DFT results

[HSE06 on r²SCAN geometries] amorphous InGaZnO4 of low density (5.53 g/cm³), In atom (neighbours O at 2.04, 2.05, 2.17, 2.35 and 2.52 Å; nearest metal Zn at 3.05 Å; 2.82 Å from the defect) at an O vacancy (charge +1; the missing O was bonded to 3 In and 1 Ga; nearest metals Ga at 2.2 Å, In at 2.3 Å, In at 2.4 Å, In at 2.8 Å and In at 3.0 Å) (remark: a learned potential made the glass; this form is never the stable one in HSE06): s-orbital spin population in the atom's PAW sphere = 0.004 electrons, p component of the local spin magnetization in the PAW sphere = 0.010 electrons, spin-up minus spin-down d occupation in the atom's PAW sphere = 0.008 electrons